Computed values

Calculations on NaScO2 (R-3m) (at 12 GPa) with HISS yield a density of states N(E) averaged over approximately E_F ± 0.2 eV of 0.386 states/eV per atom and an avg. Fermi velocity v_F of 1.805 10⁵ m/s. With PBEsol, we obtain for CuSb3Ta2 (P-4m2, No. 115) an incompressibility of 142 GPa. With PBEsol, we obtain for AlB2N3 (Cmc2_1, No. 36) (+3% equibiaxial strain in (001)) a minimum optical phonon frequency ω_min at the Γ point (imaginary modes negative) of 205.2 cm⁻¹, an average κ_L at room temperature of 66.75 W/(m K) and an isotopically pure lattice thermal conductivity κ_pure at room temperature, averaged over x, y and z of 68.79 W/(m K). With r2SCAN, we obtain for MoPd3 (Pmm2, No. 25) a density of states N(E) averaged over approximately E_F ± 0.2 eV of 1.080 states/eV per atom, an avg. Fermi velocity v_F of 3.169 10⁵ m/s, a polarization-averaged intraband plasma energy of 5.066 eV and a ρ × λ (directional average) of 7.200 10⁻¹⁶ Ω m². With LAK, we obtain for Pt3Se4S4 (R3) (remark: doubtful: it includes the strain energy of another functional's geometry) an enthalpy of mixing ΔH_mix from the R-3 end members Pt3Se8 and Pt3S8 of 14.66 meV per atom. With LDA, we obtain for MoO10V2W (P-4, No. 81) (remark: not the ground state) a largest local magnetic moment (spin contribution) of 0.730 μ_B. Calculations on AgCuZnGeTe4 (I-4) (-0.75% biaxial strain in the (001) plane) with r2SCAN yield a minimum optical phonon frequency ω_min at the Γ point (imaginary modes negative) of 41.26 cm⁻¹. Calculations on RuCuSn (P4/nmm) with r2SCAN yield a theoretical density of 10.22 g/cm^3, a mean distance to the closest neighbouring atom of 2.637 angstrom, a unit cell dimension a of 3.257 angstrom, a length of lattice vector c of 8.684 angstrom and a mean distance d_avg of the 14 nearest atoms from the Sn site of 2.900 angstrom.